With ωB97M-V//ωB97X-D3(BJ), we obtain for gaseous GeH2(NH2) (name: amidodihydridogermanium) a Ge 4p share of the extra electron's orbital in the relaxed anion of 64 %, a Ge 4s share of the extra electron's orbital in the relaxed anion of 20 %, a H 1s share of the extra electron's orbital in the relaxed anion of 12 % and a root-mean-square radius of the extra electron's orbital in the relaxed anion of 1.8 Å.

Calculations on gaseous GeHF2 (name: difluorogermyl radical) with ωB97M-V//ωB97X-D3(BJ) yield a Ge 4p share of the extra electron's orbital in the relaxed anion of 42 %, a Ge 4s share of the extra electron's orbital in the relaxed anion of 23 %, a H 1s share of the extra electron's orbital in the relaxed anion of 18 %, a F 2p share of the extra electron's orbital in the relaxed anion of 14 % and a root-mean-square radius of the extra electron's orbital in the relaxed anion of 1.8 Å.

Calculations on gaseous GeH2F (name: fluorogermyl radical) with ωB97M-V//ωB97X-D3(BJ) yield a Ge 4p share of the extra electron's orbital in the relaxed anion of 56 %, a Ge 4s share of the extra electron's orbital in the relaxed anion of 20 %, a H 1s share of the extra electron's orbital in the relaxed anion of 15 %, a F 2p share of the extra electron's orbital in the relaxed anion of 7 % and a root-mean-square radius of the extra electron's orbital in the relaxed anion of 1.8 Å.

With ωB97M-V//ωB97X-D3(BJ), we obtain for gaseous GeHF2Cl (name: chlorodifluorogermane) a Ge 4p share of the extra electron's orbital in the relaxed anion of 30 %, a Ge 4s share of the extra electron's orbital in the relaxed anion of 25 %, a Cl 3p share of the extra electron's orbital in the relaxed anion of 21 %, a F 2p share of the extra electron's orbital in the relaxed anion of 13 %, a H 1s share of the extra electron's orbital in the relaxed anion of 6 % and a root-mean-square radius of the extra electron's orbital in the relaxed anion of 1.9 Å.

Calculations on gaseous GeMeI (name: iodo(methyl)germanium) with ωB97M-V//ωB97X-D3(BJ) yield a Ge 4p share of the extra electron's orbital in the relaxed anion of 89 %, a I 5p share of the extra electron's orbital in the relaxed anion of 6 % and a root-mean-square radius of the extra electron's orbital in the relaxed anion of 2.0 Å.

With ωB97M-V//ωB97X-D3(BJ), we obtain for gaseous GeMe2Cl2 (name: dichlorodimethylgermane) a Ge 4p share of the extra electron's orbital in the relaxed anion of 35 %, a Cl 3p share of the extra electron's orbital in the relaxed anion of 28 %, a Ge 4s share of the extra electron's orbital in the relaxed anion of 21 %, a C 2p share of the extra electron's orbital in the relaxed anion of 7 % and a root-mean-square radius of the extra electron's orbital in the relaxed anion of 2.1 Å.

Calculations on gaseous Ge(NMe2)2 (name: bis(dimethylamido)germanium) with ωB97M-V//ωB97X-D3(BJ) yield a Ge 4p share of the extra electron's orbital in the relaxed anion of 84 %, a N 2p share of the extra electron's orbital in the relaxed anion of 8 % and a root-mean-square radius of the extra electron's orbital in the relaxed anion of 2.4 Å.

Calculations on gaseous GeMeF (name: fluoro(methyl)germanium) with ωB97M-V//ωB97X-D3(BJ) yield a Ge 4p share of the extra electron's orbital in the relaxed anion of 91 %, a F 2p share of the extra electron's orbital in the relaxed anion of 4 % and a root-mean-square radius of the extra electron's orbital in the relaxed anion of 2.1 Å.

Calculations on gaseous GeHF3 (name: trifluorogermane) with ωB97M-V//ωB97X-D3(BJ) yield a Ge 4p share of the extra electron's orbital in the relaxed anion of 37 %, a Ge 4s share of the extra electron's orbital in the relaxed anion of 26 %, a F 2p share of the extra electron's orbital in the relaxed anion of 26 %, a H 1s share of the extra electron's orbital in the relaxed anion of 6 %, a share of the extra electron's orbital in the relaxed anion that lies outside the free atoms' occupied shells of 4 % and a root-mean-square radius of the extra electron's orbital in the relaxed anion of 1.7 Å.

With ωB97M-V//ωB97X-D3(BJ), we obtain for gaseous Ge(CF3) (name: (trifluoromethyl)germanium) a Ge 4p share of the extra electron's orbital in the relaxed anion of 95 % and a root-mean-square radius of the extra electron's orbital in the relaxed anion of 1.9 Å.

With ωB97M-V//ωB97X-D3(BJ), we obtain for gaseous GeFBr (name: bromofluorogermylene) a Ge 4p share of the extra electron's orbital in the relaxed anion of 87 %, a Br 4p share of the extra electron's orbital in the relaxed anion of 6 %, a F 2p share of the extra electron's orbital in the relaxed anion of 4 % and a root-mean-square radius of the extra electron's orbital in the relaxed anion of 2.0 Å.

Calculations on gaseous GeH(OMe)2 (name: hydridodimethoxogermanium) with ωB97M-V//ωB97X-D3(BJ) yield a Ge 4p share of the extra electron's orbital in the relaxed anion of 47 %, a Ge 4s share of the extra electron's orbital in the relaxed anion of 20 %, a O 2p share of the extra electron's orbital in the relaxed anion of 15 %, a H 1s share of the extra electron's orbital in the relaxed anion of 13 % and a root-mean-square radius of the extra electron's orbital in the relaxed anion of 1.8 Å.